Task: estimate the r²SCAN result for Si substituting for Ti at the coincidence interface of C54 TiSi2(001) with Ti-terminated TiN(111) (one antisite atom per 1.38 nm², matched at 7:19 surface cells, rotated by 4.2°, TiN strained by -3.1% and -3.6%, with a the shortest axis and c the longest) (remark: not checked against measurements; an idealized interface, with no sites tried inside the TiN; the host has moments that may be an artifact; the interface was relaxed in a higher electronic state; the conductor would break within itself first).
Answer: free-surface segregation energy from a substitutional site in bulk TiSi2 (negative if bound) (antisite atom on the TiN fracture surface) -3.60 eV

Task: estimate the r²SCAN result for Cl substituting for Ti at the coincidence interface of C54 TiSi2(001) with Ru(0001) (0.79 nm²/solute atom, surface cells 1:3, twist θ = 29.9°, ε(Ru) = 2% and 1.4%, a < b < c) (remark: not checked against measurements; an idealized interface, with no sites tried inside the Ru; the conductor would break within itself first).
Answer: free-surface segregation energy from a substitutional site in bulk TiSi2 (negative if bound) (solute on the Ru fracture surface) -6.50 eV

Q: What does r2SCAN+rVV10 give for Si substituting for Ti at the coincidence interface of C54 TiSi2(001) with two sheets of graphene (one antisite atom per 0.59 nm², matched at 1:4 surface cells, rotated by 0.1°, graphene strained by -2.8% and -3.4%, with a the shortest axis and c the longest) (remark: not checked against measurements; an idealized interface, with no sites tried inside the graphene)?
A: The fracture-surface segregation energy of an antisite atom in TiSi2, from a bulk substitutional site to the TiSi2 fracture surface, negative if bound is -3.32 eV.

Q: What does r²SCAN give for Cl substituting for Si at the metastable form of the coincidence interface of C54 TiSi2(001) with N-terminated wurtzite AlN(000-1) (1 solute per 0.79 nm², 4:9 surface-cell coincidence, twist 0.1°, AlN strain 2.5% and 1.9%, axes set so that a < b < c) (remark: not checked against measurements; an idealized interface, with no sites tried inside the AlN; the clean interface may be only metastable; the conductor would break within itself first)?
A: The substitutional-solute segregation energy to the TiSi2 fracture surface from bulk TiSi2 (negative for favorable segregation) is -3.80 eV.

Q: What does r²SCAN give for the Al_Ti substitutional defect at the coherent heterointerface of C54 TiSi2(001) and α-quartz SiO2(0001) (O-terminated) (1 solute per 0.59 nm², 1:1 surface-cell coincidence, twist 0.1°, SiO2 strain -2.9% and -3.4%, axes set so that a < b < c) (remark: not checked against measurements; an idealized interface, with no sites tried inside the SiO2; the fracture surfaces are metastable; the host has moments that may be an artifact; the conductor would break within itself first; the bare oxygen-rich face may have a lower form)?
A: The substitutional-solute segregation energy to the TiSi2 fracture surface from bulk TiSi2 (negative for favorable segregation) is -3.16 eV.

Task: estimate the r²SCAN result for Si substituting for Ti at the coincidence interface of C54 TiSi2(001) with Ta-terminated WC-type TaN(0001) (area per antisite 1.38 nm², commensurate at 7:19 surface cells, twist angle of 4.2°, in-plane strains of -1.2% and -1.8% in TaN, lattice axes labelled a < b < c) (remark: not checked against measurements; an idealized interface, with no sites tried inside the TaN; the host has moments that may be an artifact; the conductor would break within itself first).
Answer: fracture-surface segregation energy of an antisite atom in TiSi2, from a bulk substitutional site to the TiSi2 fracture surface, negative if bound -3.99 eV